First-principles data

Crystal  Space group  System  Theory  Remark  Result
monoclinic Pd2Cl5F3  Cm  ε_biax = -1.2% in the (001) plane  WC  -  strain-induced change in total energy 1.195 meV per atom; average of the two in-plane principal stresses (tension taken as positive) -0.878 GPa
Hf2Ga  I4/mmm  -  N12  without LO-TO splitting  top zone-centre optical mode 173 1/cm